amorphous In-Ga-Zn oxide (In:Ga:Zn = 5:1:6), H atom (neighbours Zn at 1.59 Å (which has 3 O), Zn at 1.68 Å (4 O); nearest O at 2.30 and 2.51 Å) at an O vacancy with one H 2.5 Å away (charge -1; as H on metal; the missing O was bonded to 2 In and 2 Zn; the metals nearest to the vacant site are In at 1.6 Å, In at 1.9 Å, In at 2.5 Å, Zn at 2.5 Å and Zn at 2.8 Å); LAK on r2SCAN geometries (remark: such values missed their lab check, which had only other elements; a learned potential made the glass; it may ionize in a larger cell; metals trap two of the electrons, and in HSE06 such forms are almost never as stable as charge +1; includes a lasting rearrangement of the glass); nuclear quadrupole coupling constant C_Q of ²H: 0.071 MHz; η (EFG): 0.41
atomic I adsorbed on Al-terminated D023-ZrAl3(110); RPBE//rev-vdW-DF2 (remark: the same calculation in rev-vdW-DF2 missed its lab check on binding energies); harmonic Gibbs free energy of adsorption at 10 Pa and 200 °C: -1.70 eV; harmonic Gibbs free energy of adsorption at 10 Pa and 300 °C: -1.50 eV; harmonic Gibbs free energy of adsorption at 10 Pa and 400 °C: -1.30 eV
adsorbed MoCl5 on rutile TiO2(110) after chlorination to 2.6 terminal plus 2.6 bridging Cl per nm², associative (non-dissociative) adsorption at 0.87 nm⁻²; RPBE-D3//r2SCAN+rVV10 (remark: not checked against measurements; depends on the slab's thickness); adsorption energy (negative if bound): -0.77 eV
aminated monoclinic HfO2(001) with 3.8 × 10¹⁴ cm⁻² bridging NH2 and 3.8 × 10¹⁴ cm⁻² bridging OH, B atom (bonded to 3 Cl, and to O of the surface) of intact adsorbed BCl3, coverage 0.95 × 10¹⁴ cm⁻²; HSE06 ΔSCF on r2SCAN+rVV10 geometries (remark: not checked against measurements; the surface is metastable, as it has a lower form); B 1s core-level shift with respect to B bound to 3 Cl atoms in gaseous BCl3: -2.74 eV